Relaxed structures from a DFT study of interstitial Ar in MgZnO2 (Pmc21)

They can include metastable forms and reference structures, such as a clean host or a free molecule. Learned potentials proposed many of the starting structures, and made any amorphous part.

A periodic cell (ArMg16O32Zn16), relaxed in r2SCAN:
65
Lattice="-6.5291 5.614 5.1527 -6.5291 5.614 -5.1527 -6.5291 -5.614 5.1527" pbc="T T T"
Mg -6.466 4.735 -2.618
O -8.176 3.981 -2.243
O -4.911 3.758 -1.974
O -9.845 6.586 -2.005
O -8.177 1.928 -0.6
Mg -9.854 0.915 -0.374
Mg -6.498 0.914 -0.373
Zn -8.172 3.825 -0.222
Mg -13.033 1 0.03
Mg -3.318 0.997 0.029
Zn -11.374 3.714 0.019
Zn -4.973 3.707 0.014
Mg -9.784 6.572 -0.041
Zn -11.413 9.356 -0.033
Mg -12.95 6.468 0.446
O -11.318 1.817 0.577
O -5.032 1.813 0.58
O -13.063 4.511 0.613
O -9.753 4.697 0.598
O -6.591 4.693 0.6
O -11.322 7.527 0.612
O -12.984 10.362 0.589
Ar -8.168 1.084 1.618
Mg -3.355 -0.876 2.536
Mg -13.05 4.474 2.548
Mg -9.826 -0.891 2.626
Mg -6.525 -0.888 2.627
Zn -14.703 1.843 2.573
Zn -11.308 1.823 2.613
Zn -5.037 1.825 2.616
Mg -6.589 4.65 2.596
Mg -9.761 4.651 2.594
Zn -11.298 7.53 2.559
Zn -14.707 7.568 2.615
O -16.49 6.417 2.776
O -12.924 6.414 2.779
O -8.175 -1.843 3.098
O -13.032 0.97 3.146
O -11.376 3.709 3.139
O -4.971 3.712 3.143
O -4.911 -1.851 3.183
O -14.704 3.715 3.218
O -9.767 6.523 3.221
O -8.176 3.763 3.322
O -9.908 0.857 3.583
O -6.441 0.861 3.585
Zn -8.177 1.878 3.779
Zn -8.175 -1.919 5.082
Mg -13.095 0.953 5.109
Zn -11.46 3.731 5.116
Zn -14.697 3.749 5.213
Zn -8.175 3.953 5.371
Mg -9.932 0.851 5.597
O -8.176 -3.785 5.746
O -14.702 1.855 5.735
O -13.05 4.75 5.716
O -9.896 4.745 5.743
O -16.346 4.752 5.716
O -9.818 -1.107 5.763
O -11.559 1.907 5.765
O -8.178 1.886 5.779
Mg -9.828 -1.139 7.698
Zn -14.704 1.868 7.718
Zn -11.588 1.924 7.71
O -13.112 0.909 8.374

A periodic cell (ArMg16O32Zn16, charge +2), relaxed in r2SCAN with forces of up to 0.22 eV/Å left:
65
Lattice="-6.5291 5.614 5.1527 -6.5291 5.614 -5.1527 -6.5291 -5.614 5.1527" pbc="T T T"
O -7.235 4.881 -4.348
Mg -9.672 4.705 -2.648
Mg -6.481 4.708 -2.493
O -4.848 3.76 -1.992
O -9.719 6.555 -1.985
O -8.126 3.764 -1.938
Mg -9.262 0.678 -0.264
Zn -11.378 4.423 -0.284
Zn -11.152 9.283 -0.07
Mg -6.388 1.049 -0.026
Mg -3.216 1.035 0.004
Zn -8.123 3.765 0.014
Zn -4.841 3.762 -0.031
Mg -9.675 6.651 -0.027
O -8.061 1.879 0.572
O -4.811 1.917 0.609
Ar -11.174 2.059 0.634
O -6.473 4.672 0.595
O -13.014 4.81 0.581
O -9.73 4.786 0.583
O -11.349 7.472 0.573
O -12.235 -0.515 0.725
Mg -6.513 -0.887 2.503
Zn -8.112 1.853 2.544
Mg -6.465 4.627 2.536
Mg -9.761 4.728 2.549
Zn -14.602 7.561 2.547
Mg -9.76 -0.928 2.574
Zn -14.623 1.907 2.554
Zn -4.827 1.872 2.57
Mg -13.012 4.717 2.554
Zn -11.365 7.512 2.57
O -8.096 -1.808 3.14
O -4.841 -1.804 3.062
O -14.636 3.8 3.141
O -8.136 3.765 3.082
O -16.274 6.53 3.056
O -9.728 0.939 3.226
O -6.467 0.952 3.181
O -11.383 3.811 3.156
O -4.837 3.757 3.154
O -13.014 6.577 3.169
O -9.727 6.575 3.192
O -13.05 0.959 3.283
Zn -11.392 1.899 3.271
Mg -6.782 -4.74 4.96
Zn -8.396 3.633 4.987
Zn -8.092 -1.784 5.101
Mg -6.507 1.082 5.136
Zn -14.535 3.699 5.106
Mg -9.712 0.918 5.215
Zn -11.433 3.876 5.173
Mg -13.045 0.923 5.262
O -11.372 1.914 5.626
O -8.111 -3.63 5.724
O -9.743 -0.928 5.715
O -8.139 1.894 5.738
O -13.039 4.798 5.711
O -9.809 4.763 5.712
O -14.617 1.896 5.765
O -16.138 4.657 5.763
Mg -9.753 -0.994 7.639
Zn -14.681 1.946 7.718
Zn -11.361 1.909 7.655
O -12.995 0.937 8.229

A periodic cell (ArMg16O32Zn16, charge +1, atomic moments summing to 0.9 μB), relaxed in r2SCAN with forces of up to 0.17 eV/Å left:
65
Lattice="-6.5291 5.614 5.1527 -6.5291 5.614 -5.1527 -6.5291 -5.614 5.1527" pbc="T T T"
Mg -6.46 4.714 -2.619
O -8.177 3.88 -2.26
O -4.905 3.752 -1.972
O -9.836 6.557 -1.994
O -8.176 1.883 -0.67
Mg -9.9 0.877 -0.363
Mg -6.452 0.877 -0.366
Zn -8.18 3.865 -0.243
Mg -13.036 1.001 0.037
Mg -3.311 0.997 0.034
Zn -11.383 3.71 0.021
Zn -4.965 3.701 0.013
Mg -9.777 6.562 -0.03
Zn -11.405 9.356 -0.021
Mg -12.935 6.457 0.41
O -11.321 1.818 0.59
O -5.027 1.813 0.585
O -13.062 4.518 0.61
O -9.746 4.672 0.602
O -6.604 4.665 0.598
O -11.324 7.518 0.605
O -12.979 10.359 0.597
Ar -8.17 1.48 1.564
Mg -3.361 -0.896 2.531
Mg -13.063 4.469 2.539
Zn -11.281 7.538 2.546
Mg -9.814 -0.893 2.622
Mg -6.536 -0.892 2.625
Zn -14.704 1.842 2.584
Zn -11.333 1.816 2.627
Zn -5.018 1.823 2.622
Mg -9.766 4.639 2.61
Mg -6.584 4.642 2.608
Zn -14.708 7.521 2.575
O -16.447 6.441 2.776
O -12.965 6.442 2.774
O -8.175 -1.848 3.106
O -4.914 -1.855 3.187
O -13.044 0.939 3.161
O -14.704 3.715 3.23
O -11.396 3.711 3.155
O -4.955 3.715 3.153
O -9.777 6.516 3.222
O -8.174 3.767 3.353
O -9.876 0.863 3.553
O -6.468 0.865 3.552
Zn -8.171 1.862 3.795
Zn -8.174 -1.924 5.082
Mg -13.101 0.944 5.126
Zn -11.483 3.738 5.134
Zn -14.701 3.742 5.226
Zn -8.173 3.985 5.354
Mg -9.945 0.842 5.565
O -14.703 1.85 5.748
O -9.902 4.74 5.746
O -16.328 4.769 5.742
O -13.079 4.772 5.745
O -8.175 -3.784 5.758
O -9.818 -1.098 5.76
O -11.556 1.902 5.763
O -8.176 1.872 5.784
Mg -9.816 -1.145 7.69
Zn -14.7 1.865 7.729
Zn -11.594 1.932 7.706
O -13.096 0.903 8.377

A periodic cell (ArMg16O32Zn16, charge +2), relaxed in r2SCAN with forces of up to 0.19 eV/Å left:
65
Lattice="-6.5291 5.614 5.1527 -6.5291 5.614 -5.1527 -6.5291 -5.614 5.1527" pbc="T T T"
Mg -6.455 4.575 -2.562
Mg -9.711 4.687 -2.614
O -4.85 3.616 -1.991
O -8.132 3.725 -1.995
O -9.792 6.532 -1.96
Mg -9.723 0.955 -0.143
Zn -11.353 3.873 -0.07
Mg -13.027 0.927 -0.005
Mg -6.45 0.939 -0.03
Mg -3.219 0.965 -0.03
Zn -4.821 3.746 -0.009
Zn -8.105 3.814 -0.044
Mg -13.002 6.583 -0.008
Mg -9.71 6.587 0.002
Zn -11.457 9.332 -0.041
O -11.355 1.895 0.437
O -8.112 1.867 0.514
O -4.85 1.856 0.582
O -13.007 4.705 0.591
O -9.725 4.713 0.618
O -6.46 4.681 0.615
O -11.357 7.478 0.591
O -13.01 10.312 0.632
Mg -9.761 -1.537 2.283
Zn -11.585 2.244 2.258
Zn -7.629 2.173 2.33
Zn -14.875 1.973 2.446
Mg -6.49 -0.929 2.547
Zn -4.83 1.84 2.548
Mg -13.039 4.701 2.548
Mg -9.705 4.704 2.578
Mg -6.44 4.719 2.565
Zn -11.393 7.361 2.563
Zn -14.538 7.524 2.622
Mg -16.297 4.555 2.677
O -16.281 6.525 2.983
O -8.093 -1.872 3.145
O -4.837 -1.77 3.139
O -6.481 0.929 3.174
O -14.608 3.743 3.154
O -4.899 3.706 3.158
O -11.373 3.844 3.169
O -8.077 3.8 3.167
O -13.013 6.504 3.189
O -9.713 6.554 3.169
O -13.687 0.697 3.329
O -12.163 0.732 3.279
Ar -9.563 0.803 3.349
Zn -8.122 -1.827 5.123
Zn -14.56 3.725 5.117
Mg -12.993 0.961 5.205
Zn -8.107 3.735 5.171
Zn -11.356 3.76 5.184
O -16.278 4.69 5.611
O -8.105 -3.729 5.688
O -12.998 4.711 5.743
O -9.721 4.712 5.723
O -9.741 -0.969 5.85
O -14.638 1.899 5.801
O -11.415 1.924 5.84
O -8.082 1.87 5.776
Mg -9.766 0.96 5.986
Zn -14.58 1.83 7.766
Zn -11.471 1.986 7.831
O -12.983 0.915 8.365

A periodic cell (ArMg16O32Zn16), relaxed in r2SCAN with forces of up to 0.20 eV/Å left:
65
Lattice="-6.5291 5.614 5.1527 -6.5291 5.614 -5.1527 -6.5291 -5.614 5.1527" pbc="T T T"
Mg -6.464 4.692 -2.547
O -4.808 3.779 -1.996
O -8.139 3.898 -1.971
O -9.794 6.542 -1.974
Mg -6.428 0.881 -0.027
Mg -3.264 0.925 -0.015
Mg -9.819 0.989 0.009
Zn -11.457 3.87 -0.024
Zn -8.147 3.886 -0.008
Mg -9.785 6.567 -0.003
Zn -11.569 9.257 -0.008
Zn -4.806 3.749 0.062
O -8.03 1.936 0.226
O -11.577 1.957 0.264
O -4.866 1.837 0.579
O -13.138 4.722 0.557
O -9.804 4.708 0.646
O -6.47 4.701 0.586
O -11.434 7.415 0.61
O -13.076 10.301 0.638
O -9.828 0.924 1.937
Mg -9.797 -1.031 2.193
Zn -8.129 1.913 2.234
Zn -11.456 1.898 2.305
Mg -3.259 -0.928 2.527
Mg -13.021 4.624 2.524
Mg -6.56 4.614 2.545
Mg -6.581 -0.929 2.612
Zn -14.654 1.812 2.575
Zn -4.924 1.82 2.557
Mg -9.793 4.627 2.614
Zn -11.381 7.488 2.595
Zn -14.507 7.588 2.935
O -8.234 -1.87 3.135
Mg -16.325 4.466 3.05
O -4.906 -1.75 3.152
O -12.957 0.95 3.174
O -6.62 0.961 3.154
O -14.553 3.66 3.18
O -11.411 3.676 3.151
O -8.177 3.658 3.154
O -5.03 3.653 3.199
O -16.325 6.534 3.162
O -12.938 6.453 3.188
O -9.78 6.501 3.179
Ar -9.311 0.551 4.225
Mg -6.617 -4.713 5.113
Zn -14.534 3.635 5.131
Zn -8.261 -1.903 5.226
Mg -12.953 0.957 5.163
Mg -6.597 0.998 5.181
Zn -11.397 3.652 5.159
Zn -8.171 3.671 5.176
O -16.313 4.516 5.32
O -8.19 -3.793 5.747
O -14.644 1.784 5.736
O -9.792 4.67 5.711
O -13.019 4.662 5.797
O -11.415 1.863 5.956
O -8.072 1.946 6.088
O -9.809 -1.092 6.19
Mg -9.764 0.912 6.373
Zn -14.71 1.859 7.718
Zn -11.584 1.958 7.998
O -13.14 0.844 8.322

A periodic cell (ArMg16O32Zn16, charge +1, atomic moments summing to 0.9 μB), relaxed in r2SCAN with forces of up to 0.17 eV/Å left:
65
Lattice="-6.5291 5.614 5.1527 -6.5291 5.614 -5.1527 -6.5291 -5.614 5.1527" pbc="T T T"
Mg -6.481 4.673 -2.547
O -4.825 3.782 -1.987
O -8.148 3.869 -1.962
O -9.813 6.523 -1.959
Mg -9.748 0.946 -0.05
Mg -6.411 0.882 -0.03
Mg -3.252 0.93 0.002
Zn -11.424 3.859 0.001
Zn -8.13 3.872 -0.008
Mg -9.781 6.56 0.013
Zn -11.559 9.244 -0.028
Zn -4.811 3.747 0.066
O -8.033 1.909 0.284
O -11.487 1.909 0.366
O -4.859 1.842 0.588
O -13.107 4.689 0.557
O -6.473 4.695 0.606
O -11.426 7.416 0.616
O -13.066 10.283 0.64
O -9.788 4.69 0.652
O -9.989 0.993 1.933
Mg -9.834 -1.079 2.187
Zn -8.041 1.983 2.23
Zn -11.581 1.977 2.406
Mg -3.268 -0.945 2.545
Mg -13.05 4.65 2.532
Mg -6.571 -0.944 2.607
Zn -14.695 1.802 2.585
Zn -4.921 1.821 2.559
Mg -6.553 4.636 2.565
Mg -9.791 4.651 2.622
Zn -11.377 7.494 2.601
Zn -14.503 7.588 2.867
Mg -16.322 4.471 2.984
O -8.241 -1.853 3.119
O -6.623 0.952 3.15
O -16.322 6.538 3.118
O -4.91 -1.791 3.194
O -12.998 0.932 3.191
O -14.569 3.655 3.177
O -11.426 3.726 3.164
O -8.181 3.674 3.168
O -5.016 3.66 3.185
O -12.95 6.475 3.189
O -9.772 6.516 3.195
Ar -9.304 0.575 4.092
Mg -6.597 -4.736 5.143
Zn -14.541 3.63 5.125
Zn -8.235 -1.922 5.205
Mg -12.975 0.949 5.179
Mg -6.57 0.977 5.182
Zn -11.407 3.674 5.173
Zn -8.173 3.676 5.194
O -16.309 4.54 5.339
O -9.793 4.669 5.73
O -8.159 -3.797 5.757
O -14.65 1.791 5.754
O -13.026 4.664 5.796
O -11.414 1.861 5.919
O -8.079 1.914 6.033
O -9.783 -1.065 6.12
Mg -9.764 0.916 6.318
Zn -14.704 1.868 7.731
Zn -11.581 1.948 7.929
O -13.12 0.87 8.357

A periodic cell (ArMg16O32Zn16, charge +2), relaxed in r2SCAN:
65
Lattice="-6.5291 5.614 5.1527 -6.5291 5.614 -5.1527 -6.5291 -5.614 5.1527" pbc="T T T"
O -9.815 6.452 -2.003
O -8.248 3.652 -1.905
O -4.905 3.661 -1.936
Mg -6.575 4.6 -1.72
Zn -10.99 9.076 -0.173
Zn -11.467 3.928 -0.079
Mg -9.779 0.797 0.018
Mg -6.539 0.868 -0.034
Mg -3.285 0.871 0.012
Mg -9.792 6.481 -0.049
Zn -8.332 3.56 0.085
Zn -4.837 3.561 0.06
O -6.57 4.588 0.423
O -11.678 0.758 0.54
O -8.163 1.72 0.595
O -4.922 1.73 0.61
O -13.116 4.653 0.604
O -9.828 4.669 0.61
O -11.432 7.381 0.576
O -11.167 2.166 0.804
Ar -13.255 10.014 0.798
Zn -8.182 1.715 2.549
Mg -6.572 4.55 2.455
Mg -9.831 -1.041 2.581
Mg -6.592 -1.021 2.589
Mg -3.296 -1.04 2.578
Zn -4.94 1.741 2.573
Zn -14.684 1.779 2.577
Mg -16.336 4.593 2.59
Mg -13.086 4.597 2.569
Mg -9.863 4.632 2.55
Zn -14.723 7.419 2.597
Zn -11.464 7.42 2.581
Zn -11.464 1.816 2.804
O -14.711 3.675 3.131
O -8.218 3.664 3.077
O -4.944 3.677 3.139
O -8.191 -1.951 3.221
O -4.957 -1.96 3.155
O -9.812 0.824 3.208
O -6.558 0.839 3.216
O -11.452 3.737 3.216
O -16.342 6.449 3.205
O -13.091 6.472 3.151
O -9.84 6.468 3.202
O -13.097 0.911 3.344
Mg -6.643 -4.201 4.751
Zn -8.739 3.352 4.887
Zn -14.597 3.662 5.091
Zn -8.238 -1.876 5.195
Mg -9.849 0.787 5.163
Mg -6.577 0.912 5.171
Zn -11.511 3.727 5.179
Mg -13.088 0.971 5.341
O -8.201 -3.791 5.734
O -8.246 1.74 5.748
O -14.766 1.821 5.715
O -11.391 1.834 5.715
O -9.858 -1.015 5.809
O -16.203 4.541 5.778
O -13.083 4.65 5.791
O -9.833 4.619 5.768
Zn -14.856 1.851 7.65
Zn -11.357 1.793 7.674
O -13.118 0.865 8.064

A periodic cell (ArMg16O32Zn16, charge +1, atomic moments summing to 0.9 μB), relaxed in r2SCAN with forces of up to 0.10 eV/Å left:
65
Lattice="-6.5291 5.614 5.1527 -6.5291 5.614 -5.1527 -6.5291 -5.614 5.1527" pbc="T T T"
O -6.497 4.625 -4.24
Mg -6.486 4.532 -2.189
O -8.244 3.702 -2.006
O -4.745 3.695 -2.009
O -9.829 6.547 -1.97
Zn -8.263 3.672 -0.058
Zn -4.693 3.651 -0.057
Mg -9.779 1.004 0.04
Mg -6.474 0.974 0.02
Mg -3.175 0.975 0.028
Mg -9.854 6.55 -0.031
Zn -11.482 9.382 0.026
Zn -11.386 3.73 0.053
O -6.463 4.535 0.136
O -8.117 1.848 0.621
O -4.833 1.832 0.62
O -13.016 4.701 0.578
O -9.757 4.717 0.633
O -11.432 7.486 0.571
O -11.308 1.941 0.837
Mg -12.999 0.952 1.095
Mg -6.582 4.421 2.158
Mg -9.751 -0.936 2.522
Mg -3.23 -0.884 2.547
Mg -13.014 4.704 2.546
Zn -11.413 7.465 2.549
Mg -6.487 -0.956 2.609
Zn -8.116 1.848 2.607
Zn -4.905 1.898 2.591
Mg -16.335 4.692 2.606
Mg -9.694 4.717 2.607
Zn -14.603 7.467 2.551
Zn -14.794 1.992 2.779
Zn -11.234 1.996 2.82
O -13.016 0.971 3.109
O -4.961 3.806 3.123
O -8.13 -1.863 3.163
O -4.84 -1.851 3.184
O -9.708 0.878 3.206
O -6.494 0.906 3.185
O -8.096 3.73 3.179
O -14.662 3.872 3.166
O -11.37 3.876 3.185
O -13.019 6.548 3.205
O -16.277 6.574 3.192
O -9.781 6.576 3.211
Mg -9.697 0.907 5.136
Mg -6.512 0.956 5.139
Zn -14.665 3.905 5.128
Zn -11.382 3.866 5.134
Zn -8.106 -1.901 5.182
Mg -13.043 0.964 5.153
Zn -8.047 3.778 5.193
O -14.775 1.974 5.456
O -11.338 1.9 5.603
O -8.126 1.865 5.736
O -16.343 4.734 5.712
O -9.723 4.709 5.746
O -9.73 -0.922 5.796
O -13.02 4.717 5.798
O -8.129 -3.725 5.898
O -13.647 0.706 7.056
Zn -14.918 2.03 7.535
Zn -10.965 2.133 7.454
Ar -12.531 0.801 9.084

A periodic cell (ArMg16O32Zn16), relaxed in r2SCAN with forces of up to 0.16 eV/Å left:
65
Lattice="-6.5291 5.614 5.1527 -6.5291 5.614 -5.1527 -6.5291 -5.614 5.1527" pbc="T T T"
Mg -9.718 4.706 -2.591
Mg -6.549 4.676 -2.56
O -8.153 3.768 -1.964
O -4.947 3.767 -1.963
O -9.793 6.534 -1.91
Zn -11.414 3.708 -0.286
Mg -9.854 0.986 -0.023
Mg -3.249 0.989 -0.012
Zn -8.219 3.792 0.015
Zn -4.876 3.793 0.014
Zn -11.486 9.344 0.031
Mg -13.08 0.98 0.069
Mg -9.878 6.526 0.057
Mg -6.549 1.146 0.495
O -11.464 1.944 0.599
O -8.321 1.949 0.629
O -4.78 1.953 0.64
O -9.924 4.651 0.622
O -6.548 4.675 0.626
O -11.535 7.441 0.598
O -13.081 10.331 0.633
Ar -13.24 4.934 1.666
Mg -6.54 -0.99 2.588
Mg -9.919 -0.894 2.571
Zn -14.701 1.941 2.63
Zn -11.472 1.961 2.614
Zn -8.343 1.964 2.577
Zn -4.765 1.97 2.587
Mg -16.258 4.62 2.628
Mg -9.911 4.636 2.62
Mg -6.555 4.654 2.596
Zn -14.609 7.481 2.656
Zn -11.539 7.473 2.658
O -4.772 -1.966 2.835
O -8.323 -1.949 2.825
O -6.553 1.106 2.759
O -13.079 0.936 3.156
O -9.854 0.938 3.244
O -8.216 3.812 3.189
O -4.898 3.813 3.201
O -16.269 6.503 3.165
O -9.877 6.512 3.178
O -14.776 3.686 3.512
O -11.424 3.725 3.458
O -13.071 6.694 3.633
Mg -13.093 4.695 3.847
O -6.535 -0.934 4.493
Zn -8.215 -1.916 4.841
Mg -6.546 1.014 4.784
Mg -13.081 0.917 5.125
Mg -9.755 0.915 5.211
Zn -8.143 3.737 5.171
Zn -14.902 3.631 5.517
Zn -11.272 3.638 5.48
O -8.096 1.837 5.74
O -8.165 -3.666 5.76
O -9.699 -0.965 5.771
O -14.73 1.712 5.774
O -11.433 1.724 5.76
O -13.081 4.687 5.768
O -16.463 4.767 5.786
O -9.707 4.761 5.774
Zn -14.729 1.726 7.74
Zn -11.423 1.721 7.731
O -13.077 0.897 8.403

A periodic cell (ArMg40O80Zn40), relaxed in r2SCAN with forces of up to 0.25 eV/Å left:
161
Lattice="13.0582 0 0 6.5291 5.614 -10.3053 6.5291 11.228 5.1527" pbc="T T T"
O 9.771 6.565 -8.367
Mg 9.789 4.614 -8.102
Zn 11.477 7.544 -8.065
Zn 8.125 7.512 -8.005
Mg 16.324 10.226 -7.765
Mg 6.574 4.679 -7.725
Mg 13.017 4.682 -7.724
Mg 16.325 4.656 -7.702
Zn 14.669 7.445 -7.699
Zn 17.986 7.442 -7.7
Mg 9.795 10.22 -7.726
Mg 13.025 10.24 -7.659
Mg 19.623 10.233 -7.661
O 16.325 12.108 -7.174
O 16.327 6.533 -7.122
O 6.611 6.559 -7.128
O 12.983 6.575 -7.133
O 11.404 9.279 -7.105
O 14.688 9.348 -7.145
O 17.958 9.344 -7.147
O 21.245 9.282 -7.11
O 13.035 12.126 -7.111
O 19.608 12.12 -7.113
O 22.854 12.09 -7.099
Ar 10.223 6.221 -6.075
Zn 14.606 14.904 -5.26
Zn 18.043 14.901 -5.261
Zn 4.926 3.761 -5.152
Zn 14.652 3.766 -5.151
Mg 16.338 6.581 -5.164
Mg 16.325 12.173 -5.186
Zn 11.344 3.743 -5.119
Zn 8.247 3.779 -5.138
Mg 6.609 6.594 -5.15
Mg 13.014 6.617 -5.134
Zn 8.208 9.279 -5.117
Zn 11.411 9.296 -5.102
Zn 17.968 9.35 -5.148
Zn 14.687 9.355 -5.145
Mg 9.799 12.152 -5.127
Mg 13.045 12.167 -5.135
Mg 19.615 12.15 -5.137
Zn 21.234 14.955 -5.125
Zn 24.477 14.957 -5.13
O 16.327 15.771 -4.931
O 6.581 4.715 -4.578
O 12.994 4.726 -4.576
O 16.32 4.707 -4.609
O 14.693 7.466 -4.573
O 17.991 7.459 -4.576
O 16.33 10.302 -4.567
O 17.972 13.048 -4.587
O 14.687 13.058 -4.575
O 13.064 15.91 -4.555
O 19.585 15.91 -4.556
O 9.801 10.288 -4.501
O 13.051 10.297 -4.545
O 19.621 10.274 -4.549
O 11.421 13.075 -4.545
O 21.233 13.071 -4.547
O 22.854 15.91 -4.527
O 8.165 7.473 -4.332
O 11.523 7.546 -4.217
O 9.782 4.537 -4.138
Mg 9.826 6.538 -3.921
Zn 8.17 1.86 -2.619
Zn 11.42 1.857 -2.611
Mg 6.547 4.659 -2.61
Mg 13.038 4.664 -2.6
Mg 16.321 4.684 -2.648
Zn 14.703 7.48 -2.587
Zn 17.946 7.478 -2.588
Mg 13.068 10.314 -2.563
Mg 16.324 10.276 -2.599
Mg 19.588 10.302 -2.568
Zn 14.708 13.133 -2.579
Zn 17.948 13.125 -2.591
Zn 21.223 13.116 -2.552
Zn 4.91 1.876 -2.545
Zn 14.673 1.877 -2.546
Mg 9.798 10.312 -2.527
Zn 11.427 13.115 -2.55
Zn 7.999 7.582 -2.333
Zn 11.619 7.608 -2.256
Mg 9.786 4.47 -2.177
O 4.892 3.802 -2.08
O 14.693 3.8 -2.08
O 9.797 6.52 -1.954
O 16.327 6.536 -1.978
O 14.693 9.366 -2.008
O 17.957 9.365 -2.016
O 16.326 12.142 -1.998
O 13.081 12.185 -1.977
O 19.575 12.172 -1.984
O 11.459 15.008 -1.996
O 14.775 15.035 -2.007
O 17.881 15.011 -2.014
O 21.189 15.009 -1.996
O 8.057 3.678 -1.868
O 11.519 3.682 -1.873
O 6.471 6.495 -1.895
O 13.141 6.489 -1.865
O 8.162 9.444 -1.9
O 11.435 9.48 -1.867
O 9.794 12.18 -1.925
Mg 6.595 0.908 -0.109
Mg 12.993 0.911 -0.1
Zn 4.897 3.824 -0.108
Zn 14.688 3.819 -0.101
Mg 9.792 0.935 0.013
Mg 3.248 0.989 -0.008
Mg 9.795 6.566 0.039
Mg 16.325 6.576 -0.003
Zn 14.709 9.357 -0.018
Zn 17.941 9.359 -0.028
Mg 13.069 12.212 0.001
Mg 16.321 12.177 -0.028
Mg 19.583 12.2 -0.006
Zn 8.059 3.686 0.106
Zn 11.518 3.687 0.108
Mg 6.491 6.554 0.07
Mg 13.106 6.552 0.095
Zn 8.175 9.404 0.104
Zn 11.418 9.428 0.127
Mg 9.791 12.215 0.066
O 5.033 1.938 0.275
O 1.48 1.95 0.299
O 9.788 4.654 0.528
O 8.166 1.807 0.622
O 11.416 1.806 0.623
O 3.267 4.705 0.602
O 8.15 7.468 0.552
O 11.438 7.479 0.551
O 14.721 7.493 0.624
O 17.935 7.491 0.611
O 13.106 10.332 0.576
O 16.326 10.317 0.599
O 19.554 10.32 0.566
O 11.444 13.114 0.59
O 14.711 13.105 0.557
O 17.941 13.085 0.562
O 21.197 13.118 0.589
O 6.493 4.707 0.684
O 13.088 4.703 0.687
O 9.786 10.346 0.7
Mg 13.107 10.242 2.527
Mg 19.544 10.242 2.522
Zn 8.141 7.43 2.56
Zn 11.447 7.431 2.559
Zn 4.868 7.475 2.598
Zn 14.717 7.471 2.612
Mg 16.323 10.274 2.573
Mg 9.793 10.268 2.709
O 8.103 9.317 3.066
O 11.485 9.317 3.062
O 13.091 12.101 3.091
O 19.556 12.098 3.096
O 9.79 12.176 3.146
O 14.714 9.351 3.186
O 17.934 9.352 3.18
O 16.321 12.146 3.187
